DFT results

AgF₂HLi₂ (space group P3̄m1), under biaxial strain of -2.25% in the (0001) plane
functional: DFT-PBEsol
strain perpendicular to the (0001) plane: 1.094 %

lanthanum chromium germanide (LaCrGe₃) (space group P6₃/mmc), under biaxial strain of -3% in the (0001) plane
functional: DFT-PBEsol
strain perpendicular to the (0001) plane: 1.684 %

Ge₇Si₆Sn (space group R3), under biaxial strain of +0.8% in the (0001) plane
functional: DFT-PBEsol
strain perpendicular to the (0001) plane: -0.329 %

intermetallic Au₂Cu (space group P3̄m1), under biaxial strain of -0.75% in the (0001) plane
functional: DFT-PBE
remark: doubtful
strain perpendicular to the (0001) plane: 0.880 %

ordered GaTe₀.₅Se₀.₅ (space group P3m1), under biaxial strain of +1.6% in the (0001) plane
functional: PBE+D3(BJ)
strain perpendicular to the (0001) plane: -1.218 %

In6AlAs4Sb3 (space group R3m), -1% biaxial strain in the (0001) plane
functional: DFT-PBE
strain perpendicular to the (0001) plane: 0.587 %

hafnium niobium oxide (Hf₂NbO₆) (space group P3̄m1), under biaxial strain of +3% in the (0001) plane
functional: DFT (r2SCAN)
strain perpendicular to the (0001) plane: -3.752 %

Ru2B3 (space group P63/mmc), +1% biaxial strain in the (0001) plane
functional: DFT-PBEsol
strain perpendicular to the (0001) plane: -0.410 %

Ga₈N₅P₃ (space group P3m1), under biaxial strain of +3% in the (0001) plane
functional: DFT-PBE
strain perpendicular to the (0001) plane: -1.588 %

intermetallic Ni₆GaSn (space group P6̄m2), under biaxial strain of +2.4% in the (0001) plane
functional: DFT-PBE
strain perpendicular to the (0001) plane: -1.809 %

AsGaInSb (space group P3m1), under biaxial strain of -3.6% in the (0001) plane
functional: DFT-PBE
strain perpendicular to the (0001) plane: 1.909 %

TiSnS4 (space group P3m1), -1% biaxial strain in the (0001) plane
functional: PBE+D3(BJ)
strain perpendicular to the (0001) plane: 0.565 %